Task: estimate the r²SCAN result for Ta₁₃C₁₂Sb in R-3m, No. 166.
Answer: area-weighted mean surface energy from the Wulff construction 0.88 J m-2, surface area fraction of the dominant form on the equilibrium crystal shape 76 %, particle flatness (Wulff model) 6.01, elongation of the Wulff shape 1, ECS sphericity 0.55 and ΔE_f (5 nm particle) -0.495 eV atom⁻¹

Task: estimate the r²SCAN result for LaPd₂ in I4/mmm, No. 139.
Answer: area-weighted mean surface energy from the Wulff construction 1.03 J m-2, surface area fraction of the dominant form on the equilibrium crystal shape 30 %, particle flatness (Wulff model) 1.39, elongation of the Wulff shape 1, ECS sphericity 0.92 and ΔE_f (5 nm particle) -0.649 eV atom⁻¹

Q: What does r2SCAN+U+rVV10 give for Cu2Si4O9 in P21/c?
A: The area-weighted mean surface energy from the Wulff construction is 0.57 J m-2 and the surface area fraction of the dominant form on the equilibrium crystal shape is 77 %.

Q: What does r2SCAN+rVV10 give for ZnSe2 in P42/m (remark: with most of the surface rearranged)?
A: The area-weighted mean surface energy from the Wulff construction is 0.41 J m-2, the particle flatness (Wulff model) is 1, the elongation of the Wulff shape is 1.24, the ECS sphericity is 0.94 and the ΔE_f (5 nm particle) is -0.307 eV atom⁻¹.

Q: What does r²SCAN give for K₃CaY₃Sc₆Ni₆Bi₈Se₃ in P3m1, No. 156?
A: The area-weighted mean surface energy from the Wulff construction is 0.39 J m-2, the surface area fraction of the dominant form on the equilibrium crystal shape is 70 %, the particle flatness (Wulff model) is 4.25, the elongation of the Wulff shape is 1, the ECS sphericity is 0.64 and the ΔE_f (5 nm particle) is -0.842 eV atom⁻¹.

Task: estimate the r2SCAN+rVV10 result for CsY₃₆N₃₆ in P4/mmm, No. 123.
Answer: area-weighted mean surface energy from the Wulff construction 0.33 J m-2, surface area fraction of the dominant form on the equilibrium crystal shape 81 %, particle flatness (Wulff model) 8.59, elongation of the Wulff shape 1 and ECS sphericity 0.47

Task: estimate the r²SCAN result for Ru8GeSi7 in Pm-3m.
Answer: area-weighted mean surface energy from the Wulff construction 1.63 J m-2, particle flatness (Wulff model) 1, elongation of the Wulff shape 1, ECS sphericity 0.92 and ΔE_f (5 nm particle) -0.420 eV atom⁻¹

Q: What does r²SCAN give for Y(BF4)3 in Fm-3c?
A: The area-weighted mean surface energy from the Wulff construction is 0.22 J m-2, the surface area fraction of the dominant form on the equilibrium crystal shape is 100 %, the particle flatness (Wulff model) is 1, the elongation of the Wulff shape is 1, the ECS sphericity is 0.81 and the ΔE_f (5 nm particle) is -3.356 eV atom⁻¹.